With DFT (PBEsol), we obtain for polar orthorhombic (Pca21) ZrO2 with Ga on 6.25% of the cation sites and Ta on 6.25% of the cation sites (stress-free, one quasi-random Zr28Ga2Ta2O64 cell, lowest unconstrained path found for polarization reversal in 32 formula units) (remark: not checked against measurements) a switching barrier of 20.7 meV per formula unit.
With r2SCAN meta-GGA, we obtain for scandium-doped wurtzite GaN (12.5% of cation sites) (stress-free, one quasi-random Ga42Sc6N48 cell, uniform polarization reversal through the layered hexagonal structure) (remark: not checked against measurements) a switching barrier of 381.7 meV per formula unit and an energy of the reversed state relative to the start, with the dopants left in place of 0.7 meV per formula unit.
Calculations on calcium- and hafnium-codoped wurtzite AlN, with 12.5% and 12.5% of cation sites occupied, respectively (stress-free, one quasi-random Al36Ca6Hf6N48 cell, uniform polarization reversal through the layered hexagonal structure) with r2SCAN meta-GGA (remark: not checked against measurements) yield a switching barrier of 176.6 meV per formula unit, an energy of the reversed state relative to the start, with the dopants left in place of -9.4 meV per formula unit and a spontaneous polarization (half the charge switched along c) of 116.3 μC/cm².
Calculations on cerium-doped Hf0.5Zr0.5O2 in the polar Pca2_1 phase, Ce on 6.25% of cation sites ((111) film at -2% biaxial strain, one quasi-random Hf15Zr15Ce2O64 cell, uniform polarization reversal with the polar and spacer layers swapping roles) with HSE06 on r²SCAN+rVV10 geometries (remark: not checked against measurements) yield a switching barrier of 28.4 meV per formula unit.
Calculations on cerium-doped ZrO2 in the polar Pca2_1 phase, Ce on 6.25% of cation sites ((001) film at -2% biaxial strain, one quasi-random Zr30Ce2O64 cell, uniform polarization reversal with oxygen crossing the cation planes, through Pbcm) with HSE06 on r²SCAN+rVV10 geometries (remark: not checked against measurements) yield a switching barrier of 141.7 meV per formula unit.
Calculations on lutetium-doped wurtzite GaN (8.33% of cation sites) ((0001) film at -1% biaxial strain, one quasi-random Ga44Lu4N48 cell, lowest unconstrained path found for polarization reversal in 48 formula units) with DFT-LDA (remark: not checked against measurements) yield a switching barrier of 112.9 meV per formula unit.
Calculations on wurtzite Al0.75Sc0.25N doped with Si (6.25% of cation sites), charge-compensated by cation vacancies (2.08% of cation sites) (stress-free, one quasi-random Al32Sc12Si3N48 cell, lowest unconstrained path found for polarization reversal in 48 formula units) with DFT-LDA (remark: not checked against measurements) yield a switching barrier of 64.3 meV per formula unit.
Calculations on the polar Pca2₁ phase of HfO2 with 12.5 cat.% Er and compensating vacancies on 3.12% of O sites (stress-free, one quasi-random Hf28Er4O62 cell, uniform polarization reversal with the polar and spacer layers swapping roles) with DFT (PBEsol) (remark: not checked against measurements) yield a switching barrier of 47.2 meV per formula unit, an energy of the reversed state relative to the start, with the dopants left in place of 39.7 meV per formula unit and a spontaneous polarization (half the charge switched along c) of 43.0 μC/cm².
Calculations on polar Pca2₁ Hf0.5Zr0.5O2 with cation-site fractions of 12.5% In and 12.5% Ta (stress-free, one quasi-random Hf12Zr12In4Ta4O64 cell, uniform polarization reversal with oxygen crossing the cation planes, through Pbcm) with r2SCAN meta-GGA (remark: not checked against measurements) yield a switching barrier of 151.7 meV per formula unit, an energy of the reversed state relative to the start, with the dopants left in place of 1.9 meV per formula unit and a spontaneous polarization (half the charge switched along c) of 70.1 μC/cm².
With DFT (PBEsol), we obtain for polar Pca2₁ Hf0.5Zr0.5O2 with cation-site fractions of 3.12% Lu and 3.12% Ta (stress-free, one quasi-random Hf15Zr15LuTaO64 cell, uniform polarization reversal with the polar and spacer layers swapping roles) (remark: not checked against measurements; another path to the same state is lower) a switching barrier of 91.6 meV per formula unit.
With r²SCAN+rVV10, we obtain for polar orthorhombic (Pca21) ZrO2 with Ge on 6.25% of the cation sites ((111) film at 0% biaxial strain, one quasi-random Zr30Ge2O64 cell, lowest unconstrained path found for polarization reversal in 32 formula units) (remark: not checked against measurements; the path passes a structure below both polar states) a switching barrier of 6.2 meV per formula unit.
Calculations on oxygen-doped wurtzite Ga0.75Sc0.25N (12.5% of the anion sites) with 4.17% compensating cation vacancies (stress-free, one quasi-random Ga34Sc12N42O6 cell, uniform polarization reversal through the layered hexagonal structure) with HSE06 on r²SCAN+rVV10 geometries (remark: not checked against measurements) yield a switching barrier of 248.3 meV per formula unit.
Calculations on the polar Pca2₁ phase of HfO2 with 6.25 cat.% Lu and compensating vacancies on 1.56% of O sites (stress-free, one quasi-random Hf30Lu2O63 cell, uniform polarization reversal with the polar and spacer layers swapping roles) with HSE06 on r²SCAN+rVV10 geometries (remark: not checked against measurements; may be too low, as this method's own top may lie elsewhere; another path to the same state is lower) yield a switching barrier of 55.6 meV per formula unit.
With DFT (PBEsol), we obtain for the polar Pca2₁ phase of ZrO2 with 6.25 cat.% Sc and compensating vacancies on 1.56% of O sites ((111) film at -1% biaxial strain, one quasi-random Zr30Sc2O63 cell, uniform polarization reversal through the tetragonal structure) (remark: not checked against measurements; probably an upper bound) a switching barrier of 28.1 meV per formula unit.
With r2SCAN meta-GGA, we obtain for indium-doped wurtzite AlN (8.33% of cation sites) with dopants filling consecutive basal planes in turn (stress-free, Al44In4N48 cell, lowest unconstrained path found for polarization reversal in 48 formula units) (remark: not checked against measurements) a switching barrier of 92.9 meV per formula unit.
With r²SCAN+rVV10, we obtain for polar orthorhombic (Pca21) HfO2 with Ce on 6.25% of the cation sites ((001) film at 0% biaxial strain, one quasi-random Hf30Ce2O64 cell, lowest unconstrained path found for polarization reversal in 32 formula units) (remark: not checked against measurements) a switching barrier of 39.2 meV per formula unit.